Crystal & System & Theory & Remark & Transition-state energy relative to the isolated neutral site and gas-phase H$_2$S [eV] \\
\hline
a regular C-C bond near the interface of SiO2 on the polar faces of 4H-SiC (model 4) & 1.1 Å into the 4H-SiC from interface 1, the Si face, (0001), of 4H-SiC against SiO2, total charge 0, reaction: C-C + H2S → C-SH + H-C & DFT (r2SCAN) & one path at one site in one model; an end point may not be fully relaxed; more than one step, with one saddle converged; not checked against measurements & 4.43 \\